First-principles data

Pb8Te, film, in (001) orientation,, about 10 Å thick
functional: SG4
density of states within about 0.2 eV of the Fermi level: 0.513 states/eV per atom